DFT results

CuSiP2 (space group I-42d), (110) surface, slab: large
functional: r2SCAN
E_ads of H₂O (r2SCAN): -0.78 eV

tetragonal tungsten silicide (W₂Si) (space group I4/mcm), slab: large
functional: r2SCAN
E_ads of H₂O (r2SCAN): -1.05 eV
E_ads of NH₃ (r2SCAN): -1.56 eV
E_ads(H₂O) − E_ads(NH₃) (r2SCAN): 0.51 eV

orthorhombic intermetallic Ni₅Al₆ (space group Cmcm), slab: large
functional: r2SCAN
E_ads of H₂O (r2SCAN): -0.57 eV
E_ads of NH₃ (r2SCAN): -0.90 eV
E_ads(H₂O) − E_ads(NH₃) (r2SCAN): 0.33 eV

hexagonal ruthenium osmium boride (RuOsB₂) (space group P6̄m2), (101̄0) surface plane, slab: large
functional: r2SCAN
E_ads of H₂O (r2SCAN): -0.72 eV

tetragonal copper aluminum phosphide (Cu₁₇AlP₉) (space group I4̄m2), (301) surface plane
functional: r2SCAN
E_ads of H₂O (r2SCAN): -0.98 eV
E_ads of NH₃ (r2SCAN): -1.43 eV
E_ads(H₂O) − E_ads(NH₃) (r2SCAN): 0.46 eV

Ni16Pt16Ge6Si24BAs (space group P1), (001) surface, slab: large
functional: r2SCAN
E_ads of H₂O (r2SCAN): -0.36 eV
E_ads of NH₃ (r2SCAN): -1.03 eV
E_ads(H₂O) − E_ads(NH₃) (r2SCAN): 0.67 eV

monoclinic intermetallic Co₁₅IrPt₅₆ (space group C2/m), (001) surface plane
functional: r2SCAN
E_ads of H₂O (r2SCAN): -0.61 eV
E_ads of NH₃ (r2SCAN): -1.00 eV
E_ads(H₂O) − E_ads(NH₃) (r2SCAN): 0.39 eV

NiIrP (space group F-43m), (111) surface, slab: large
functional: r2SCAN
E_ads of H₂O (r2SCAN): -0.46 eV

tetragonal intermetallic W₂Al (space group P4/nmm), (001) surface plane, slab: large
functional: r2SCAN
E_ads of H₂O (r2SCAN): -0.62 eV
E_ads of NH₃ (r2SCAN): -0.89 eV
E_ads(H₂O) − E_ads(NH₃) (r2SCAN): 0.27 eV

triclinic barium tungsten rhenium oxide (Ba₂WRe₂O₁₂) (space group P1̄), (001) surface plane
functional: r2SCAN
E_ads of H₂O (r2SCAN): -0.71 eV

triclinic copper iridium oxide (Cu₆IrO₈) (space group P1̄), (011) surface plane, slab: large
functional: r2SCAN
E_ads of H₂O (r2SCAN): -1.20 eV
E_ads of NH₃ (r2SCAN): -1.58 eV
E_ads(H₂O) − E_ads(NH₃) (r2SCAN): 0.39 eV

Ir2AgSn (space group Fm-3m), (110) surface, slab: large
functional: r2SCAN
E_ads of H₂O (r2SCAN): -0.34 eV
E_ads of NH₃ (r2SCAN): -0.95 eV
E_ads(H₂O) − E_ads(NH₃) (r2SCAN): 0.60 eV